We ran PBEsol on K2NaSmCl6 (Fm-3m, #225) and found that its E_f is -2.0 eV per atom.
When MgWS4 (P2/c) is calculated with r2SCAN, the E_f is -0.8 eV per atom.
We ran PET-OMat-S (machine-learned potential) on CrFe4Ni3 (C2, #5) and found that its E_f is 0.0 eV per atom.
When CsRbZn2SbP (P-3m1, #164) is calculated with SOGGA, the E_f is -0.3 eV per atom.
When BaCdMnO4 (Fmm2, #42) is calculated with r2SCAN, the E_f is -2.0 eV per atom.
When Mo4Al (I4/m, #87) is calculated with MS1, the E_f is -0.1 eV per atom.
We ran HSE06 on BaBi2 (C2/m, #12) and found that its E_f is -0.7 eV per atom.
When Cu2SiSe2S (Cmc2_1, #36) is calculated with HSE06, the E_f is -0.5 eV per atom.
We ran PBEsol on C4H12CdI2N4S4 (Fdd2, #43) (remark: doubtful: it includes the strain energy of another functional's geometry) and found that its E_f is -0.2 eV per atom.
When WTa2S4Se2 (P-6m2, #187) is calculated with HSE06+D3(BJ) (remark: doubtful: it includes the strain energy of another functional's geometry), the E_f is -1.0 eV per atom.
We ran HSE06 on NaYPo2 (R-3m) (remark: doubtful: it includes the strain energy of another functional's geometry) and found that its E_f is -1.3 eV per atom.
We ran AM05 on Y2SO6 (I-42m) and found that its E_f is -2.7 eV per atom.
When Ca2Sc3O6 (C2/m, #12) is calculated with MACE-MPA-0 (machine-learned potential), the E_f is -3.4 eV per atom.
When Y2ScAlO6 (C2/m, #12) is calculated with vdW-DF2, the E_f is -3.8 eV per atom.
When TlSe-type InGaSe2 (started as I4cm) is calculated with SCAN (remark: doubtful: it includes the strain energy of another functional's geometry), the E_f is -0.6 eV per atom.
When KLiSn4I10 (I422, #97) is calculated with r2SCAN, the E_f is -0.9 eV per atom.
We ran HSE06 on SrMg5P4 (P-3m1, #164) (remark: doubtful: it includes the strain energy of another functional's geometry) and found that its E_f is -0.9 eV per atom.
We ran r2SCAN on Sn2Hg2SSeTe2 (R3m, #160) (remark: doubtful: it includes the strain energy of another functional's geometry) and found that its E_f is -0.2 eV per atom.
When LaRuIrAsP (C2221) is calculated with MS0 (remark: doubtful: it includes the strain energy of another functional's geometry), the E_f is -0.9 eV per atom.
We ran vdW-DF3-opt2 on Zr2WAu (P4/mmm) and found that its E_f is -0.3 eV per atom.
When Cs4CuHgAs2 (C2/m, #12) is calculated with PET-OMAD-S (machine-learned potential), the E_f is -0.3 eV per atom.
When Li2MgCdSb2 (P-4m2) is calculated with LDA, the E_f is -0.5 eV per atom.
We ran PET-OMat-S (machine-learned potential) on Pb3Mg3SSe5 (P3m1) and found that its E_f is -0.9 eV per atom.
We ran PET-OMAD-S (machine-learned potential) on InMgSb (R3m, #160) and found that its E_f is -0.1 eV per atom.
When Ta3B2 (P4/mbm, #127) is calculated with rev-vdW-DF2, the E_f is -0.7 eV per atom.
When Co2Ag (I4/mmm, #139) is calculated with vdW-DF-cx, the E_f is 0.3 eV per atom.
When Sr2ZrPtO6 (I4/m) is calculated with WC, the E_f is -2.6 eV per atom.
We ran PBEsol on CuHfF6 (R-3, #148) and found that its E_f is -3.0 eV per atom.
When V3Te (I-42m, #121) is calculated with PBEsol, the E_f is 0.0 eV per atom.
We ran PBEsol on ZrC12 (Fm-3m, #225) and found that its E_f is 2.1 eV per atom.
When OsGaO4 (P21/c) is calculated with rMS-RPBEl (remark: doubtful: it includes the strain energy of another functional's geometry), the E_f is -1.0 eV per atom.
We ran LDA on La4Li4SiGe3 (C2, #5) (remark: doubtful: it includes the strain energy of another functional's geometry) and found that its E_f is -0.5 eV per atom.